First-principles data

| Compound | Symmetry | System | Theory | S at carrier concentration 1e+18 cm⁻³ and T = 300 K [uV/K] | S at carrier concentration 1e+19 cm⁻³ and T = 300 K [uV/K] | S at carrier concentration 1e+20 cm⁻³ and T = 300 K [uV/K] | S at carrier concentration 1e+21 cm⁻³ and T = 300 K [uV/K] |
|---|---|---|---|---|---|---|---|
| ScSnNbO6 | P42nm | electrons | HSE06 with spin–orbit coupling | -523 | -327 | -148 | -44 |
| BN | P6$_{3}$/mmc, hexagonal | p-type transport | r2SCAN with spin–orbit coupling | 545 | 348 | 164 | 47 |